Calculated properties

optB88-vdW//rev-vdW-DF2 gives the reaction cyclo[CH(SiCl2)CHCHCHCH]* → cyclo[CH(SiCl)CHCHCHCH]* + Cl* on Si-terminated Mo3Si(110) (remark: not checked against measurements) a ΔE of reaction with adsorbates at infinite separation of 0.39 eV.

optB88-vdW//r2SCAN+rVV10 gives the reaction C5H13O2Si* → C3H7* + C2H6O2Si* at a full inhibitor layer of trimethoxy(propyl)silane (bound by Si(nPr)(OMe)3 → SiC5H13O2* + CH3O*; 1.3 per nm²) on clean C54-TiSi2(001) (A = 1.57 nm² per cell) (remark: r2SCAN+rVV10 missed its lab check on layers' densities and losses; other bonds change too; the products may lie far above their lowest places; the slab has a lower form) a reaction energy with products adsorbed of 0.87 eV.

r2SCAN+rVV10//rev-vdW-DF2 predicts that C2* → 2 C* on the Al-terminated Al3Ta(110) surface (remark: not checked against measurements) has a ΔE of reaction with adsorbates at infinite separation of 1.24 eV.

optB88-vdW//rev-vdW-DF2 gives the reaction of adsorbed H2 with adsorbed O to give adsorbed OH and adsorbed H on Ru(10-15) pre-covered with 8.9 O atoms per nm² (in-plane cell area 1.35 nm²) (remark: not checked against measurements; the layer rearranges into a higher form than its reference, and a lower one may exist; the search may have missed a lower arrangement of the layer) a ΔE of reaction with adsorbates at infinite separation of -0.81 eV.

HSE06-D3(BJ)//r2SCAN+rVV10 predicts that the reaction Cl* + H* → HCl(g) (recombinative desorption) at neighbouring atoms of two dimers in one row (Si-Cl and Si-H) on otherwise clean Si(001)-2×1, calculated in a cell of four dimers (1.18 nm² cell) (remark: not checked against measurements) has an E_rxn to fully separated products of 2.67 eV.

optB88-vdW//rev-vdW-DF2 gives CHNH* → CH* + NH* on the N-terminated ε-TaN(10-11) surface (remark: not checked against measurements) a ΔE of reaction with adsorbates at infinite separation of -0.90 eV.

rev-vdW-DF2 on r2SCAN+rVV10 geometries gives the reaction Ca-O + H2O → Ca-OH + H-O of one molecule with one Ca-O bond in CaMgSi2O6 in non-crystalline form (at one 2.36 Å bond picked as typical, with the attacked Ca bonded to 6 O, and the leaving O to 1 Si, 1 Mg and 1 Ca at angles of 104° and 129° to the bond) (remark: the same calculation in r2SCAN+rVV10 missed its lab check on reaction energies; a learned potential made the glass; other bonds change too; the search is unsure in glasses with a metal; the attacked bond doesn't fully break) an energy change on reaction, starting from the free gas and the gas-free glass (negative when favoured) of 0.79 eV.

optB88-vdW//rev-vdW-DF2 predicts that the reaction SiOCH(CH2N(CH3)2)(CH3)* → dmap* + Si* on Cu(111) (dmap: 1-dimethylamino-2-propoxide) (remark: not checked against measurements) has a ΔE of reaction with adsorbates at infinite separation of 0.74 eV.

RPBE//rev-vdW-DF2 gives the elementary step CNHC* + * → CNC* + H* on Ni(111) (remark: not checked against measurements) a ΔE of reaction with adsorbates at infinite separation of -0.13 eV.

rev-vdW-DF2 gives hydrogen transfer from adsorbed CHNH2 to the Si-terminated HfSi(210) surface (b < c < a setting) to form adsorbed CNH2 (remark: not checked against measurements) a ΔE of reaction with adsorbates at infinite separation of 0.43 eV.

optB88-vdW//rev-vdW-DF2 gives the reaction RhCp(CO)2* → RhCp(CO)* + CO* on Rh(111) (remark: this method puts whole depositions too far uphill) a ΔE of reaction with adsorbates at infinite separation of -0.46 eV.

RPBE//rev-vdW-DF2 predicts that the reaction cyclo[C(CH2CH3)CHCH(O)CHCHCH]* → PhEt* + O* on Mo(111) (PhEt: ethylbenzene) (remark: not checked against measurements) has a ΔE of reaction with adsorbates at infinite separation of -0.93 eV.

r2SCAN+rVV10//rev-vdW-DF2 gives the reaction NH* → H* + N* on Mo/Si-terminated tetragonal MoSi2(110) (remark: not checked against measurements) a ΔE of reaction with adsorbates at infinite separation of 0.12 eV.

optB88-vdW//rev-vdW-DF2 gives the reaction CH* → C* + H* on Co/Si-terminated CoSi2(110) (remark: not checked against measurements) a ΔE of reaction with adsorbates at infinite separation of 0.91 eV.

optB88-vdW//r2SCAN+rVV10 predicts that the reaction MoCl5 → MoCl4* + Cl* on Co (0001), bare (A = 0.84 nm² per cell) (remark: not checked against measurements; its electronic state is in doubt) has a reaction energy with the products still adsorbed and the surface annealed, referenced to the separated reactants of -4.70 eV.

r2SCAN+rVV10 gives the reaction O-H* + MoOCl4 → O-MoCl4(OH)* on methylated amorphous SiO2 as a model for SiOCH, with 2.8 Si–CH3 nm⁻² and 1.4 OH nm⁻² (A = 1.45 nm² per cell) (remark: not checked against measurements; one patch of a glass that a learned potential made; the slab may have a lower form) an energy of the adsorbed products relative to the separated reactants of 0.00 eV.

RPBE//r2SCAN+rVV10 predicts that the etch step (*Ge)SiF3 → *GeF + SiF2(g) (SiF2 leaving; once the site has reacted with 2 F2) on Si0.5Ge0.5(100)-2×1 capped with one F per dimer atom (one Si at the site coordinated before the step to F at 1.56, 1.59 and 1.59 Å and Ge at 2.36 Å, 1.22 nm² simulation cell) (remark: r2SCAN+rVV10 missed its lab check on desorption; one random arrangement of the alloy; other bonds change too) has an energy of reaction with the products at infinite separation of 2.10 eV.

rev-vdW-DF2//r2SCAN+rVV10 gives the reaction [C2H3O2]* + MoCp2H2 → H* + [C2H3O2]MoH(C5H5)2* (MoCp2H2 = bis(cyclopentadienyl)dihydridomolybdenum) at a full inhibitor layer of acetic acid (bound by AcOH + OH* → C2H3O2* + H2O; 5.4 per nm²) on amorphous Al2O3 with 7.2 OH per 100 Å² of surface (A = 1.11 nm² per cell) (remark: not checked against measurements; one patch of a glass that a learned potential made; other bonds change too; the reference layer relaxed to a lower form; the slab has a lower form) an energy of the adsorbed products relative to the separated reactants of 1.45 eV.

RPBE//r2SCAN+rVV10 gives the reaction N-H* + HfBr4 → N-HfBr3* + HBr (first ligand exchange) on β-Si3N4(0001) with 6.0 NH2 and 6.0 NH per nm² (1.50 nm² cell) (remark: not checked against measurements) a reaction energy ΔE, separated reactants → separated products of 1.04 eV, an E_rxn at the most stable site found (separated products vs. separated reactants) of 0.62 eV, a ΔE_rxn from the separated reactants to the adsorbed products, prior to desorption of 1.13 eV and an E_des of the gaseous product of -0.09 eV.

RPBE//rev-vdW-DF2 gives the surface reaction H2_ads + Br_ads → HBr_ads + H_ads on W(110) (remark: not checked against measurements) a ΔE of reaction with adsorbates at infinite separation of 1.33 eV.

rev-vdW-DF2 gives the dissociation of adsorbed CH3CCHCCH2 into adsorbed CH2CCHCCH2 and H on the Al/Sc-terminated Al3Sc(111) surface (remark: not checked against measurements) a ΔE of reaction with adsorbates at infinite separation of 0.25 eV.

HSE06-D3(BJ)//r2SCAN+rVV10 gives the reaction H* + H* → H2(g) (recombinative desorption) with one atom from each of two neighbouring top atoms that aren't dimerised (GeH-H and GeH-H) on hydrogen-covered germanium (001)-2×1 surface with its in-plane lattice parameter changed by −3.0% (A = 2.41 nm² per surface cell) (remark: not checked against measurements) an E_rxn to fully separated products of -0.02 eV, a reaction energy with products still adsorbed of -0.04 eV and an E_des of the gaseous product of 0.02 eV.

optB88-vdW//rev-vdW-DF2 predicts that the reaction Ir(acac)2* + O* → Ir(acac)* + CH3C(O)2CHC(CH3)O* on Ir(211) (acac: acetylacetonate) (remark: this method puts whole depositions too far uphill) has a ΔE of reaction with adsorbates at infinite separation of 0.79 eV.

optB88-vdW//rev-vdW-DF2 predicts that SiCl4* ⟶ SiCl3* + Cl* at the Si-terminated (011) facet of RhSi (MnP structure type, lattice constants b < a < c) (remark: not checked against measurements) has a ΔE of reaction with adsorbates at infinite separation of -1.32 eV.